Computed values

* Cu2VS4 (P-42m): r²SCAN+D3(BJ) formation energy -0.63 eV/atom
* Hg4Se3S (Pm): PET-OMat-S+D3(BJ) (machine-learned potential) formation energy -0.14 eV/atom
* InGaAlSb3 (Amm2): PET-OMat-S (machine-learned potential) formation energy 0.06 eV/atom
* HfTa2Nb2C5 (C2/m): r²SCAN+SOC (remark: doubtful: it includes the strain energy of another functional's geometry) formation energy -0.81 eV/atom
* Pd8AuZn2 (C2/m): DFT (PBEsol) formation energy -0.26 eV/atom
* Ti5WGe2Si2 (Cmmm): DFT (r2SCAN) formation energy -0.38 eV/atom
* Sr3BiO6 (R-3): hybrid DFT (HSE06) formation energy -1.88 eV/atom
* Rb2PdF3Br (Amm2): hybrid DFT (HSE06) formation energy -2.08 eV/atom
* Bi2SbGaTe6 (Pm), two-dimensional structure, 1-layer-thick film: r²SCAN+rVV10+SOC (remark: doubtful: it includes the strain energy of another functional's geometry) formation energy -0.09 eV/atom
* RhPt2CuNi4 (I4/mmm): MACE-MPA-0 (machine-learned potential) formation energy -0.05 eV/atom
* Ta7Cr6 (R-3m): MACE-MPA-0 (machine-learned potential) formation energy -0.03 eV/atom
* ScRhCoSi2 (I-4m2): r²SCAN-L (remark: doubtful: it includes the strain energy of another functional's geometry) formation energy -0.81 eV/atom
* Ti8Al (I4/mmm): DFT (PBEsol) formation energy -0.09 eV/atom
* BaSe2 (C2/c): DFT (PBEsol) formation energy -1.41 eV/atom
* NaLiReI6 (P312): DFT (r2SCAN) (remark: not the ground state; doubtful: it includes the strain energy of another functional's geometry) formation energy -0.82 eV/atom
* TiMoAlC (P6_3mc): r²SCAN+SOC (remark: doubtful: it includes the strain energy of another functional's geometry) formation energy -0.59 eV/atom
* V6CrGa (Pm-3): hybrid DFT (HSE06) formation energy -0.01 eV/atom
* Sc3GaO (P6_3/mmc): r²SCAN+rVV10 formation energy -1.65 eV/atom
* rutile (TiO2): SevenNet-l3i5 (machine-learned potential) formation energy -3.02 eV/atom; vs expt.: formation enthalpy -945 kJ/mol (rutile, 298 K)
* TiNiAl3 (Cmcm): DFT (PBEsol) formation energy -0.29 eV/atom
* SnCdHg2S4 (I-4): hybrid DFT (HSE06) formation energy -0.29 eV/atom
* YHfCoAs2 (P6_3mc): PET-OMat-S+D3(BJ) (machine-learned potential) formation energy -1.14 eV/atom
* ScZr2Zn5 (I4/mmm): PET-MAD-S 1.6 (machine-learned potential) formation energy -0.32 eV/atom
* Cu2HgSiTe3S (Cm): PET-OMAD-S (machine-learned potential) formation energy -0.15 eV/atom